With PBEsol, we obtain for hexagonal Hf$_2$GeN [No. 194] a lowest optical-branch frequency at the BZ center (negative for an imaginary mode) of 62.92 cm^-1.

With AM05, we obtain for AgTlGeCl6 [P312] a hole eff. mass (directional harmonic avg.) of 1.792 m0.

Calculations on orthorhombic Ba$_2$CuO$_3$ [No. 71] with r2SCAN yield a cell volume per atom of 17 A^3/atom.

With MACE-MPA-0 (machine-learned potential), we obtain for triclinic MoNi$_5$ [No. 2] a cell volume per atom of 12 A^3/atom.

With HSE06, we obtain for rhombohedral Sr$_2$Pd$_3$In [No. 166] (in the unit cell of Ca$_2$Pd$_3$In) a density of states within about 0.2 eV of the Fermi energy of 0.346 states/eV per atom.

With HSE06, we obtain for triclinic ZnIn$_2$S$_2$Se$_2$ [No. 1] (under an applied pressure of 4 GPa) a lattice parameter a of 5.448 Å, a lattice parameter b of 5.498 Å, a c-axis lattice parameter of 6.751 Å, a theoretical density of 5.160 g/cm3, a nearest-neighbor distance averaged over all atoms of 2.393 Å and a min. Se–1NN distance of 2.437 Å.

With PBEsol, we obtain for monoclinic ordered CsK$_{1.5}$Na$_{0.5}$H$_2$F [No. 5] ((001)-plane biaxial strain: +0.5%) an elastic strain energy of 0.103 meV/atom and a mean in-plane stress σ$_∥$ (positive = tensile) of 0.144 GPa.

Calculations on triclinic ordered NaCd$_{0.5}$Zn$_{1.5}$Al$_{0.5}$Ga$_{0.5}$Se$_4$ [No. 1] (in the unit cell of Na$_2$CdZn$_3$AlGaS$_8$) with PBEsol yield a lowest optical-branch frequency at the BZ center (negative for an imaginary mode) of 26.97 cm^-1, an orientationally averaged electronic relative permittivity ε$_r$,∞ of 6.798 and an isotropically averaged refractive index n(λ → ∞) of 2.607.

With HISS, we obtain for tetragonal Ti$_2$HfNi [No. 123] a lowest optical-branch frequency at the BZ center (negative for an imaginary mode) of 97.38 cm^-1.

With rVV10, we obtain for SnBi2Se2Te2 [R3m] a lowest optical-branch frequency at the BZ center (negative for an imaginary mode) of 29.41 cm^-1.

Calculations on rhombohedral Zr$_2$AuC [No. 166] with PBEsol yield a ρ$_{0λ}$ averaged over transport directions of 10.86 10⁻¹⁶ Ω m², a product of resistivity and electron mean free path in the ab plane of 9.546 10⁻¹⁶ Ω m², a c-axis resistivity–mean free path product of 14.99 10⁻¹⁶ Ω m², a Poisson's ratio from the Hill-averaged bulk and shear moduli of 0.305, a longitudinal wave velocity of the polycrystalline aggregate of 5.107 km s⁻¹ and a transverse sound velocity v$_t$ of the polycrystalline aggregate of 2.705 km s⁻¹.

Calculations on rhombohedral LiAgF$_2$ [No. 166] with vdW-DF2 yield a formation energy from the elements of -2.3 eV/atom.

With SOGGA, we obtain for TaW2 [Fd-3m] (on the lattice of TaV2) a density of states within about 0.2 eV of the Fermi energy of 0.897 states/eV per atom.

With PET-MAD-S 1.6+D3(BJ) (machine-learned potential), we obtain for monoclinic AgCuGa$_2$TeS$_3$ [No. 8] a transverse sound velocity v$_t$ of the polycrystalline aggregate of 2.231 km s⁻¹ and a Debye temperature from elastic constants of 267.7 K.

Calculations on tetragonal ordered Cd$_{0.5}$Zn$_{0.5}$Au [No. 123] with WC (remark: doubtful: it relaxed to a cell whose proportions differ from the given one's by over 8%) yield a cell volume per atom of 17 A^3/atom.

With LDA, we obtain for rhombohedral GeBi$_2$Te$_4$ [No. 166] (in the unit cell of SnBi$_2$Te$_4$) a lowest optical-branch frequency at the BZ center (negative for an imaginary mode) of 16.36 cm^-1.

With PET-OMAD-S (machine-learned potential), we obtain for Cu2CdSnSSe3 [Cm] a Voigt–Reuss–Hill shear modulus of 20.44 GPa, a VRH-averaged elastic modulus E of 55.29 GPa, a maximum zone-centre phonon frequency ω$_{max}$ of the modelled cell of 303.0 cm^-1, a Poisson's ratio from the Hill-averaged bulk and shear moduli of 0.352, a longitudinal wave velocity of the polycrystalline aggregate of 3.989 km s⁻¹ and a transverse sound velocity v$_t$ of the polycrystalline aggregate of 1.905 km s⁻¹.

Calculations on tetragonal CsMg$_4$PAs$_2$ [No. 123] (under an applied pressure of 3 GPa) with vdW-DF3-opt1 yield a cell volume per atom of 24 A^3/atom.

With r2SCAN, we obtain for cubic Ba$_2$ZnWO$_6$ (barium zinc tungstate) [No. 225] ((110)-plane biaxial strain: +3.6%) a theoretical electronic band gap of 3.3 eV.

Calculations on rhombohedral KMg$_2$Cd$_2$As$_3$ [No. 166] with PET-OMat-S (machine-learned potential) yield a C$_{44}$ of 16.90 GPa, a Poisson's ratio from the Hill-averaged bulk and shear moduli of 0.241, a longitudinal wave velocity of the polycrystalline aggregate of 3.811 km s⁻¹, a transverse sound velocity v$_t$ of the polycrystalline aggregate of 2.227 km s⁻¹ and a Debye temperature from elastic constants of 246.8 K.

Calculations on cubic Ti$_4$C$_3$N [No. 221] with BEEF-vdW yield a cell volume per atom of 10 A^3/atom.

With mTASK, we obtain for tetragonal ordered GaP$_{0.25}$As$_{0.5}$Sb$_{0.25}$ [No. 82] an electron effective mass m* of 0.09 m0.

With r2SCAN, we obtain for orthorhombic Ba$_4$SeSH$_4$ [No. 65] a theoretical electronic band gap of 2.6 eV.

With rVV10, we obtain for trigonal SnPbSi$_2$Te$_6$ [No. 149] a density of states within about 0.2 eV of the Fermi energy of 0.473 states/eV per atom.